| crystal | case | theory | remark | desorption energy of the etch product [eV] |
|---|---|---|---|---|
| α-AlF3(01-12) at its fivefold site | reaction AlH2* + F* → Al vacancy + AlH2F(g) at a top Al atom (originally bonded to 5 F), 1.92 nm² cell | rev-vdW-DF2//r2SCAN+rVV10 | not checked against measurements | 3.76 |